DFT-PBE predicts that Ba2CoNbO6 in P4/mmm, tetragonal has an average volume per atom of 13.6 Å³/atom.
PBE+D3(BJ) gives TaSSe in P2_1/m, monoclinic an average volume per atom of 20.4 Å³/atom.
DFT (LDA) gives Pb3ZrTi2O9 in P4mm, tetragonal (+1% axial strain in the [001] direction) an average volume per atom of 12.8 Å³/atom.
DFT (LDA) predicts that Sn4S3Se5 in Cm has a formation energy from the elements of -0.45 eV atom⁻¹.